First-principles data

Within LDA, a sheet of MnNiSTe [R3m] (3 layers) is found to have an electronic density of states near the Fermi level (within about 0.2 eV) of 0.576 states/eV per atom, a spin polarization P close to the Fermi level of 39.00 % and a maximum local spin moment of 3.458 Bohr magnetons.
Within GGA-PBEsol, the (010) surface of BaSi2 [C2/m] (4.2 Å film) is found to have an electronic density of states near the Fermi level (within about 0.2 eV) of 0.269 states/eV per atom.
LaCuIrGe2 [I-4m2] was studied in GGA-PBEsol, where its electronic density of states near the Fermi level (within about 0.2 eV) equals 0.648 states/eV per atom, its Hill-averaged shear modulus G$_{H}$ equals 41.72 GPa, its Young's modulus (Voigt–Reuss–Hill average) equals 112.4 GPa, its single-crystal elastic constant C11 equals 183.5 GPa, its single-crystal elastic constant C12 equals 74.54 GPa and its single-crystal elastic constant C13 equals 103.1 GPa.
Within r²SCAN, tetragonal MoPd$_{7}$ [I4/mmm, no. 139] is found to have an electronic density of states near the Fermi level (within about 0.2 eV) of 0.846 states/eV per atom.
Within LDA, a sheet of MoVS3Se [Cm] (1 layer) is found to have an electronic density of states near the Fermi level (within about 0.2 eV) of 0.586 states/eV per atom.
the monoclinic Pt$_{5}$Ni$_{7}$ (0 0 1) surface [C2/m, no. 12] (5.5 Å film) was studied in GGA-PBEsol, where its electronic density of states near the Fermi level (within about 0.2 eV) equals 1.673 states/eV per atom, its spin polarization P close to the Fermi level equals -54.19 % and its maximum local spin moment equals 0.852 Bohr magnetons.
Within GGA-PBEsol, the tetragonal PuRu$_{2}$Si$_{2}$ (1 0 0) surface [I4/mmm, no. 139] (6.1 Å film) is found to have an electronic density of states near the Fermi level (within about 0.2 eV) of 2.284 states/eV per atom and a spin polarization P close to the Fermi level of 75.92 %.
Within HSE06, rhombohedral Zr$_{3}$NbN$_{4}$ [R-3m, no. 166] is found to have an electronic density of states near the Fermi level (within about 0.2 eV) of 0.293 states/eV per atom.